DFT results

[MACE-MPA-0 (machine-learned potential)] Tl2BaSn2Te4 (C2/m), +1.5% uniaxial strain along [010]: energy relative to the unstrained cell = 0.672 meV/atom, uniaxial stress, positive in tension = 0.370 GPa
[PET-OMat-S (machine-learned potential)] barium cyanamide (R-3m), +1% biaxial (0001) strain at constant perpendicular cell length: energy relative to the unstrained cell = 1.157 meV/atom, mean in-plane stress, positive in tension = 0.869 GPa